{"formula": "BaPtPd2 intermetallic", "sg": "C2/m, #12", "xc": "DFT (PBEsol)", "electronic DOS in a window of about ±0.4 eV centered on the Fermi energy [states/eV per atom]": 0.633}